Calculated properties

the gas-phase ion-pair formation e⁻ + SiH(NH2) → Si(NH2)⁺ + H⁻ + e⁻ by CCSD(T)//ωB97X-D3(BJ) (remark: not checked against measurements) => thermochemical onset at 0 K 9.31 eV
titanium silicide (TiSi2) (Cmcm), freestanding [001]-oriented nanowire, 0.55 nm in diameter,, 6 atoms/cell, cell formula Ti2Si4, 300 K, I ∥ wire axis by RPBE on rescaled r²SCAN geometries (remark: not checked against measurements) => conductance in the ballistic limit 2.49 G₀, ballistic conductance normalised to cross-sectional area 0.793 ×10¹⁵ S/m², ballistic conductance per unit area normalised by its bulk value 2.17, conductivity normalised by its bulk value at the same constant τ 1.90, relative contribution of the majority spin channel to the total ballistic conductance 80 %
dissociative attachment process e + MoCl4I → Cl⁻ + MoCl3I in the gas phase by PBE0-D3(BJ)//ωB97X-D3(BJ) (remark: not checked against measurements) => thermochemical onset at 0 K -1.60 eV
organosilica glass (SiCOH) with Si:CH3 = 3:1 (model composition Si30C10O55H30), reaction Si-O + H2 → Si-H + H-O of one molecule with one Si-O bond, for one representative 1.6 Å Si–O bond, attacked Si coordinated by 4 O, leaving O by 2 Si, Si–O–Si angle 164° by PBE0-D3(BJ) on r²SCAN+rVV10 geometries (remark: not checked against measurements; the glass is a bond-switching model) => pre-reactive complex energy relative to the separated reactants (free molecule and empty glass) -0.07 eV
NH2/H-terminated AlN(10-10) (one NH2 on each top-layer Al, one H on each top-layer N), O atom (in C4H10AlO; bonded to C and Al; accepting 2 H bonds from N) of the adsorbed product of the step N-H* + AlMe2(OiPr) → N-AlMe(OiPr)* + CH4, at a coverage of 1.08/nm² by r²SCAN+rVV10 (remark: the product may have lower forms) => O-C bond distance 1.42 angstrom, O-Al bond distance 1.77 angstrom, shortest H-bond length H···A (accepted from N) 2.06 angstrom, vertical offset Δz from the highest non-H atom of the pre-adsorption surface 0.8 angstrom
aqueous cleavage of the Si-O bond of Si(OH)2(O⁻)-OSiH3 (a cluster model of SiO2 in an alkali) by water, +3 explicit H2O, pure H2O, associative by B3LYP-D4/C-PCM (remark: this method missed its lab check) => Gibbs free energy increase at 25 °C between the two points that define the ωB97M-V barrier 69.1 kJ/mol
the gas-phase dissociative electron attachment e⁻ + GaMe2F → GaMe2 + F⁻ by B2GP-PLYP-D3(BJ)//ωB97X-D3(BJ) (remark: not checked against measurements) => thermochemical onset at 0 K 2.48 eV
(101) surface of α-cristobalite SiO2 with a single-silanol density of 4.9 nm⁻², etch step (*O)Si(OH)3 + HCOOH(g) → *OH + Si(OCHO)(OH)3(g) (HCOOH breaking the last Si-O back bond; once the site has reacted with 2 H2O), 1.63 nm² surface cell by HSE06-D3(BJ)//r²SCAN+rVV10 with a CCSD(T) cluster correction (remark: r2SCAN+rVV10 missed its lab check on barriers) => activation energy Ea with respect to the adsorbed reactant state 1.97 eV, transition-state energy relative to the separated reactants 1.12 eV, reverse barrier from the adsorbed products 1.42 eV, overall barrier height (greatest energy of any state above any preceding one, desorption steps included) 1.97 eV
dissociative electron ionization of gaseous Al(allyl) to Al⁺, an allyl radical and 2 electrons by r²SCAN-D4//ωB97X-D3(BJ) (remark: not checked against measurements) => thermochemical onset at 0 K 8.72 eV
Hf0.5Zr0.5O2 (polar orthorhombic Pca2₁) doped with Mg on 3.12% of the cation sublattice and charge-balanced by vacancies on 1.56% of O sites, (111)-oriented film at +1% biaxial strain, single Zr16Hf15MgO63 special quasirandom structure by r²SCAN+rVV10 => calculated density 7.910 g cm⁻³, ω_eff of the polar phonons 295 cm-1
individual Re atom on free-standing graphene with a pore-6 defect (six atoms of one ring removed), its 6 edge atoms each decorated with a single H by HSE06+rVV10 on r²SCAN+rVV10 geometries (remark: the same calculation in r2SCAN+rVV10 missed its lab check; a lower state that displaces an atom of the sheet isn't counted) => energy relative to an adatom on the pristine sheet at its deepest site -0.54 eV
C11b Ge2Mo, geometry optimized at the r²SCAN level by HSE06 + Boltzmann transport with a constant mean free path (remark: the same calculation in r2SCAN missed its lab check; the mean Hall coefficient's sign depends on the scattering that is assumed) => weak-field ordinary Hall coefficient at 295 K with the magnetic field along the a axis -26.3 ×10⁻¹⁰ m³/C, low-field ordinary Hall coefficient RH at 295 K for B ∥ c 77.1 ×10⁻¹⁰ m³/C, ordinary ⟨RH⟩ (295 K, B → 0, orientation average) 8.20 ×10⁻¹⁰ m³/C